{"formula": "V_O–H complex near the SiO2/polar GaN interface", "case": "5.8 Å into the amorphous SiO2 from interface 1, the Ga face, (0001), of GaN against SiO2", "xc": "HSE06", "remark": "one site in one model; not checked against measurements", "binding energy of H relative to an interstitial H 3.9 Å into the amorphous SiO2, EF at the conduction-band minimum of GaN (positive = bound) [eV]": 0.77}